Simulation summary

Crystal  Space group  System  Theory  Remark  ΔEf [eV]
Sc6In2GaN9  P-31m  neutral nitrogen vacancy (VN) (site 1 of 3), pure-element reservoirs, 36-atom supercell  PBE  -  2.04
CeRhAs  Pnma  neutral As-on-Rh antisite, 24-atom cell, from the pure elements  MACE-MPA-0 (machine-learned potential)  -  1.12
Mo2SBr2  Cmcm  neutral molybdenum self-interstitial (Mo_i), pure-element reservoirs, 30-atom supercell  rVV10  -  3.63
InGaPAs  I212121  neutral P-on-Ga antisite, 32-atom cell, from the pure elements  RPBE  doubtful: it includes the strain energy of another functional's geometry  2.27
Pb4S2SeTe  P2/m  neutral tellurium on the sulfur site (TeS) (site 1 of 2), pure-element reservoirs, 32-atom supercell  PBE  doubtful  0.68
HfTiNb2N4  Pmm2  neutral Ti vacancy, 32-atom cell, from the pure elements  r2SCAN  doubtful: it includes the strain energy of another functional's geometry  3.76
GeSb2Se4  -  neutral selenium vacancy (VSe) (site 2 of 4) in a sheet, pure-element reservoirs, 28-atom supercell  PET-OMat-S (machine-learned potential)  doubtful: it includes the strain energy of another functional's geometry  1.44
Zn3SeTe2  P3m1  neutral selenium self-interstitial (Se_i), pure-element reservoirs, 24-atom supercell  PET-OMat-S (machine-learned potential)  -  1.58
TaWMoSi6  Cm  neutral interstitial hydrogen (H_i), pure-element reservoirs, 27-atom supercell  PET-MAD-S 1.6 (machine-learned potential)  -  0.83
TiTaC2  R-3m  neutral titanium vacancy (VTi), pure-element reservoirs, 28-atom supercell  PBEsol  -  6.80
Li4Ag2InBi  R3m  neutral bismuth on the lithium site (BiLi) (site 4 of 4), pure-element reservoirs, 32-atom supercell  PET-OMat-S (machine-learned potential)  -  1.19
GeSi2  Imm2  neutral silicon on the germanium site (SiGe), 30-atom supercell, Ge-rich conditions  PBE  -  -0.09
Ti4InAlC2  P-6m2  neutral Ti-on-In antisite, under -1.5% of biaxial strain in the (0001) plane, 32-atom cell, from the pure elements  PET-OMAD-S (machine-learned potential)  -  0.74
In4PAs2Sb  R3m  neutral arsenic vacancy (VAs) (site 2 of 2), pure-element reservoirs, 32-atom supercell  PBE  -  2.14
HfTiS4  -  neutral Ti vacancy in a sheet, 36-atom cell, from the pure elements  PBE  -  7.79
ordered Sc0.75In0.25N  R-3m  neutral nitrogen vacancy (VN) (next to 6 Sc), pure-element reservoirs, 32-atom supercell  PBE  doubtful: it includes the strain energy of another functional's geometry  4.27